Calculated properties

When yttrium hypocarbide electride(11-20) surface (3.6 Å film) is calculated with DFT (PBE), the surface energy is 1.09 J/m².

When the (101) surface of Cs2SnBr2I4 (I4/mmm) (13.6 Å film) is calculated with PET-OMat-S (machine-learned potential), the surface energy is 0.02 J/m².

When RuIr(11-20) surface (R-3m, rhombohedral) (5.4 Å film) is calculated with r2SCAN meta-GGA, the surface energy is 3.11 J/m².

We ran SevenNet-l3i5 (machine-learned potential) on the (11-20) surface of GaAlNAs (P3m1) (5.4 Å film) and found that its surface energy is 0.31 J/m².

We ran PET-OMat-S+D3(BJ) (machine-learned potential) on the (11-20) surface of InAl2N3 (P3m1) (6.5 Å film) and found that its surface energy is 1.94 J/m².

When La<sub>4</sub>N<sub>2</sub>S<sub>3</sub>(100) surface (Pnnm, orthorhombic) (6.8 Å film) is calculated with PET-OMat-S (machine-learned potential) (remark: doubtful: the cells may differ in a second way, such as a distortion that only some of them made, so their differences needn't come from the stated change), the surface energy is 0.66 J/m².

When VSiC<sub>2</sub>(11-20) surface (P3m1, trigonal) (7.8 Å film) is calculated with DFT (PBEsol), the surface energy is 2.43 J/m².

We ran PET-OMAD-S (machine-learned potential) on the (11-20) surface of InAlNSb (P3m1) (7.7 Å film) and found that its surface energy is 0.19 J/m².

When ferroelectric lithium metaniobate(11-20) surface (10.3 Å film) is calculated with AM05 (remark: doubtful: it includes the strain energy of another functional's geometry), the surface energy is 1.09 J/m².

When the (100) surface of TiBrCl (P4/nmm) (11.5 Å film) is calculated with TPSS (remark: doubtful: it includes the strain energy of another functional's geometry), the surface energy is 0.13 J/m².

We ran PET-OMAD-S (machine-learned potential) on La<sub>2</sub>SnS<sub>5</sub>(100) surface (Pbam, orthorhombic) (4.0 Å film) and found that its surface energy is 0.31 J/m².

We ran DFT (PBE) on the (110) surface of B2 CoFe (Pm-3m) (7.9 Å film) (remark: doubtful: it includes the strain energy of another functional's geometry) and found that its surface energy is 2.61 J/m².